r2SCAN+rVV10 gives CO2 adsorbed on α-cristobalite SiO2(101) with 4.9 Si-CH3 per nm² (coverage 0.61 per nm², reacted: C2H3O2 (with CH3 from the surface, on Si)) (remark: not checked against measurements; other products may be lower) an energy of reactive adsorption from the gas phase, negative for exothermic adsorption of -0.89 eV.

HSE06 on r2SCAN geometries gives an In atom (bonded to 5 O; to 6 O without the defect; 2.42 Å from the defect) at an O vacancy (charge 0; the missing O was bonded to 2 In and 1 Zn; nearest metals Zn at 1.7 Å, In at 1.9 Å, In at 2.4 Å, Zn at 2.9 Å and Zn at 3.1 Å) in a-InGaZnO4 cooled at a rate of 270 × 10¹² K/s (remark: such values missed their lab check, which had only other elements; a learned potential made the glass; the sign means little, as η is near 1) a ¹¹⁵In nuclear quadrupole coupling constant (C_Q) of -124 MHz.

PBEsol ΔSCF on r2SCAN+rVV10 geometries predicts that a C atom (in C2H4O2; bonded to 3 H and C) of reacted acetic acid (inserted into a surface Si-Si bond) on Si(100)-(2×1):H with H–Si–Si–H dimers (coverage = 0.85/nm2) (remark: not checked against measurements; other products may be lower) has a C 1s binding energy shift relative to C bonded to 3 H and C in gas-phase AcOH of -1.87 eV.

LDA on r2SCAN+rVV10 geometries gives Si in place of Hf paired with a vacancy of O at the 180° domain wall on (010) in polar orthorhombic (Pca21) HfO2 (with the tetragonal pattern reversed and the polar layers in register, which is locally Pbca, charge 0, defect at (0, 0, 0) and (0.25, -0.25, 0.25) of the non-polar parent's cell, 3-fold O site, one defect per 53 Å² of wall, wall moving with oxygen crossing the cation plane) (remark: not checked against measurements) a domain-wall step barrier through the defect, easier direction of 0.406 eV, a ΔE‡ of the domain-wall step through the defect, harder direction of 0.844 eV, an overall migration barrier of the domain wall past the defect in the easier direction of 1.414 eV, a maximum cumulative energy rise as the domain wall passes the defect, harder direction of 1.468 eV and an activation energy for motion of an equal area of pristine domain wall of 0.840 eV.

HSE06 ΔSCF on r2SCAN+rVV10 geometries predicts that a Mo atom (in Cl4Mo; bonded to 4 Cl, and to 2 O of the surface) of the adsorbed product of the step O-H* + MoCl5 → O-MoCl4* + HCl on hydroxylated (-111) face of monoclinic-phase HfO2 bearing 2.3 terminal and 2.3 bridging OH groups per square nanometer (coverage = 0.76/nm2) (remark: its lab check passed, but had no case like this; its calibration, in a metal, may not carry over; the product may have lower forms; about the mean of a spin-split line; functionals disagree widely; less sure for a transition metal in a compound) has a binding energy E_b of the molybdenum 3d5/2 level with respect to the vacuum level of the surface without adsorbates (calibrated to one measured line) of 237.45 eV.

r2SCAN meta-GGA predicts that Ni replacing Ga in ordered Ga0.125Al0.875N (Cm) (atomically ordered alloy) has a r_min(Ni–N), charge state q = +2 of 1.86 Å, a magnitude of the Ni displacement from its lattice site for defect charge +2 of 0.03 Å, a r_min(Ni–N), charge state q = +1 of 1.89 Å, a magnitude of the Ni displacement from its lattice site for defect charge +1 of 0.02 Å, a r_min(Ni–N), charge state q = 0 of 1.94 Å and a magnitude of the Ni displacement from its lattice site for defect charge 0 of 0.00 Å.

optB88-vdW//rev-vdW-DF2 predicts that a layer of adsorbed C6H6 on Si-terminated C49 TiSi2(021) (lattice parameters a < c < b) (1.9 nm² of surface per periodic cell) (remark: not checked against measurements) has an average adsorption energy per adsorbate at a coverage of 0.5 nm⁻² (negative if bound) of -0.59 eV, an average adsorption energy per adsorbate at a coverage of 1.1 nm⁻² (negative if bound) of -0.59 eV, an average adsorption energy per adsorbate at a coverage of 1.6 nm⁻² (negative if bound) of -0.61 eV and an average adsorption energy per adsorbate at a coverage of 2.1 nm⁻² (negative if bound) of -0.60 eV.

rev-vdW-DF2 gives RuCl adsorbed on O-precovered Ru(0001) with 11.8 O atoms per nm² (1.02 nm² of surface per periodic cell) (remark: this method missed its lab check on clean surfaces) a formation energy referenced to solid Ru and gas-phase HCl and H2 of 0.88 eV and a change in E_ads with respect to the pristine surface (positive = less strongly bound) of 1.15 eV.

r2SCAN+rVV10//rev-vdW-DF2 predicts that TaF5* → TaF4* + F* on the Si-terminated TaSi2(10-12) surface (remark: the same calculation in rev-vdW-DF2 missed its lab check; the barrier may be too low, as DFT didn't follow the whole path) has an energy barrier for the surface reaction from the adsorbed initial state of 0.42 eV and an energy of the activated complex relative to the reactant in the gas phase of -0.50 eV.

RPBE on rescaled rev-vdW-DF2 geometries gives Mg in place of one Ir atom 2.2 Å below the Ir(111) surface (remark: the same calculation in rev-vdW-DF2 missed its lab check on pure metals) a Mg_Ir defect formation energy with chemical potentials from solid Mg and solid Ir of -1.00 eV and an energy change on moving the impurity to this site from an equivalent site 4.4 Å below the surface of -0.52 eV.

r2SCAN+rVV10 gives the reaction N-H* + MoO2Cl2 → N-MoO2Cl* + HCl at a full inhibitor layer of CF3COOH (bound by CF3COOH + NH2* → C2O2F3* + NH3; 3.4 per nm²) on amorphous Si3N4 with 4.3 NH2 and 4.3 NH per nm² (1.16 nm² cell) (remark: not checked against measurements; its edge-sharing tetrahedra may be unusually reactive; one patch of a glass that a learned potential made; the slab has a lower form) a transition-state energy relative to the separated reactants of 0.54 eV, a transition-state energy relative to the adsorbed state of 1.37 eV, a reaction energy to the adsorbed products, relative to the separated reactants of 0.23 eV and a reaction energy between isolated reactants and isolated products of 0.14 eV.

transition-state theory on ωB97M(2)//PBE0-D3(BJ) predicts that the gas-phase reaction ZrCp2Me2 + NH3 → ZrCp2Me(NH2) + CH4 (remark: not checked against measurements; the barrier from the reactants' complex may be much higher) has a log10 of the pseudo-first-order rate constant in s⁻¹ at 100 Pa of co-reactant and 200 °C of -6.3, a log10 of the pseudo-first-order rate constant in s⁻¹ at 100 Pa of co-reactant and 300 °C of -4.9 and a log10 of the pseudo-first-order rate constant in s⁻¹ at 100 Pa of co-reactant and 400 °C of -3.9.

HSE06 on r2SCAN geometries predicts that a Zn atom (bonded to 3 O; 3.86 Å from the defect) at an O vacancy holding one H (charge -1; as H on metal; the missing O was bonded to 4 Zn; nearest metals Zn at 1.7 Å, Zn at 2.1 Å, Zn at 2.2 Å, Zn at 2.7 Å and Ga at 3.1 Å) in amorphous GaZnO_x (Ga/Zn = 1/5) (remark: such values missed their lab check; a learned potential made the glass; it may ionize in a larger cell; metals trap two of the electrons, and in HSE06 such forms are almost never as stable as charge +1) has a nuclear quadrupole coupling constant C_Q of ⁶⁷Zn of 46.6 MHz.

r2SCAN-D4//ωB97X-D3(BJ) predicts that the gas-phase formation of ZnHCl and SiH3SiH2Cl from ZnCl2 and Si2H6 via ligand exchange (remark: not checked against measurements) has an activation enthalpy at 298 K relative to the separated reactants on the singlet surface of 79.9 kJ/mol.

DFT (PBEsol) gives antipolar orthorhombic (Pbca) ZrO2 with Lu on 3.12% of the cation sites and Nb on 3.12% of the cation sites (stress-free, one quasi-random Zr30LuNbO64 cell) (remark: not checked against measurements) a calculated bandgap (counting any defect levels) of 3.2 eV.

ωB97M-V//ωB97X-D3(BJ) predicts that the gas-phase dissociative ionization e⁻ + MoCl3(NEtMe) → MoCl3 + NEtMe⁺ (rearranged) + 2 e⁻ (remark: not checked against measurements) has a thermodynamic threshold (T = 0 K) of 7.99 eV.

r2SCAN+rVV10 predicts that tricarbonyl(2,3-dimethylbutadiene)ruthenium adsorbed on Mo(110), with half a layer of O in threefold hollows (2×1) (1.12 nm² cell) (remark: includes a rearrangement of the surface) has a supercell dipole moment change due to adsorption, positive when the positive end points to the vacuum of 0.50 e Å, a work function change ΔΦ on adsorption of -0.81 eV, a ZPE correction to the adsorption energy of -0.01 eV and a harmonic-limit adsorption entropy at 250 °C, 1 bar of -254 J/(mol K).

HSE06 on r2SCAN geometries predicts that an O atom (bonded to 1 In and 3 Ga; to 3 Ga without the defect; 4.00 Å from the defect) at interstitial H (charge -1; as H on metal; nearest metals In at 1.7 Å, Ga at 2.3 Å, In at 3.0 Å, Ga at 3.2 Å and Ga at 3.2 Å) in amorphous In-Ga oxide (In:Ga = 3:1) (remark: such values missed their lab check; a learned potential made the glass; the structure isn't a minimum in HSE06; usually not the lowest form at this charge; includes a lasting rearrangement of the glass) has a ¹⁷O quadrupolar coupling constant C_Q of 1.94 MHz.

scalar-relativistic MP2 gives the Ge–Ta pair (neutral atoms, isolated) (lowest electronic state obtained, classical binary collision, repulsive part of the potential only, energy in the centre-of-mass frame) (remark: not checked against measurements) a σ_m at 100 eV of 4.53 Å².

HSE06 hybrid DFT gives an interstitial C atom in monoclinic zirconia (P2_1/c) (charge -1, spin 1/2, about C1 symmetry, nucleus: Zr with 7 O at 2.05 to 2.34 Å and 1 C at 2.47 Å, 2.47 Å from the atom with the most spin) (remark: this charge is never the stable one; the isotropic part lacks core polarization) a Zr-91 spin-dipolar hyperfine constant A_dip (A∥ = A_iso + 2A_dip) of -4.70 MHz.

RPBE//rev-vdW-DF2 predicts that CH3OH(ads) on hex. MoSi2(10-11) (Si-term.) (remark: the same calculation in rev-vdW-DF2 missed its lab check) has an adsorption energy E_ads (negative = bound) of -0.04 eV and a formation energy taking CH4(g), H2O(g) and H2(g) as reference states of 1.25 eV.

r2SCAN+rVV10 gives tetrakis(dimethylamido)hafnium adsorbed on a full inhibitor layer of iodoethane (bound by EtI → C2H5* + I*; 2.7 per nm²), less one molecule per cell, on bare Cu(111) (1.48 nm² cell) (remark: not checked against measurements) an adsorption energy for molecular (undissociated) adsorption, negative if favourable of -1.10 eV.

harmonic transition-state theory on r2SCAN+rVV10//rev-vdW-DF2 predicts that the reaction CCN* → CN* + C* on Si-terminated MnP-type RhSi(011) (axes b < a < c) (remark: the same calculation in rev-vdW-DF2 missed its lab check on barriers) has a log₁₀ of the forward rate constant k_f (s⁻¹) at 200 °C of -8.1, a log₁₀ of the forward rate constant k_f (s⁻¹) at 300 °C of -4.4, a log₁₀ of the forward rate constant k_f (s⁻¹) at 400 °C of -1.8 and a log₁₀(k_−1/s⁻¹), reverse step, per site with θ = 1 for each reacting adsorbate, T = 300 °C of -0.6.

r2SCAN+rVV10 predicts that RP-phase Sr4Ti3O10 with 1 Sn_Ti per 2 f.u. (relaxed to zero stress, C2/m symmetry) (remark: not checked against measurements) has an O character of the VBM of 0.98 and a relative contribution of Ti orbitals to the CB edge of 0.95.